DFT results

GGA-PBEsol gives Sb substituting for Si in SiO2 [Fddd] (1 in 12) a unit-cell edge length a of 4.796 angstrom, a unit-cell parameter b of 9.839 angstrom, a unit cell dimension c of 14.46 angstrom, a mean distance between the dopant and its 4 nearest neighbours of 1.973 angstrom and a volumetric strain based on volume per atom of 2.643 %.